Calculated properties

compound; space group; method; theoretical band gap [eV]
LaNi2Sn2; I4/mmm; PBEsol; 0.00